Calculations on LaBiFe2O6 (space group Cm, no. 8) with r2SCAN meta-GGA yield a volume of 12.4 Å³/atom.